First-principles data

Formula, Space group, Theory, Imaginary part of the interband dielectric function at 0.5 eV, Imaginary part of the interband dielectric function at 0.75 eV, Imaginary part of the interband dielectric function at 1 eV, Imaginary part of the interband dielectric function at 1.25 eV, Imaginary part of the interband dielectric function at 1.5 eV, Imaginary part of the interband dielectric function at 2 eV
SrAu₂Zn₂In, No. 164, DFT-r2SCAN, 42, 26, 19, 16, 17, 19
NdCuSi, No. 194, DFT-r2SCAN, 21, 30, 47, 32, 19, 8.9